{"formula": "KMgInAs2", "sg": "C2/m, monoclinic", "xc": "r²SCAN+rVV10", "conduction-band density-of-states effective mass [m_e]": 0.16, "effective density of states for electrons at room temperature [cm^-3]": 1.7e+18, "ΔE to next CB [eV]": 1.14, "hole effective mass [m_e]": 0.83, "valence-band density-of-states effective mass [m_e]": 2.5, "effective DOS N_v (T = 300 K) [cm^-3]": 9.7e+19}